DFT results

With PBE, we obtain for Pb2HfTiS6 in Pmm2, no. 25 (under 4 GPa pressure) a unit-cell parameter a of 4.802 angstrom, a b-axis length of 9.513 angstrom, a cell length c of 5.043 angstrom, a ρ of 6.004 g/cm3, a mean nearest-neighbour distance of 2.436 angstrom and a min. Ti–1NN distance of 2.153 angstrom.